First-principles data

H-C-Si-N glass (23 at.% C, 20 at.% Si and 15 at.% N, balance H, mass density 2.481 g cm⁻³) | DFT (r2SCAN) (remark: a learned potential made the glass) | static relative permittivity 6.39
Ge0.13Si0.2S0.67 glass | r²SCAN+D3 (remark: a learned potential made the glass) | calculated Eg (without band tails) 2.64 eV